Computed values

crystal & space group & theory & remark & alloy formation enthalpy from the Cm parent compounds Hf$_{2}$N$_{2}$O and Zr$_{2}$N$_{2}$O [meV/atom] \\
\hline
HfZr5N6O3 & Cm & DFT-r2SCAN & doubtful: it includes the strain energy of another functional's geometry & 4.268 \\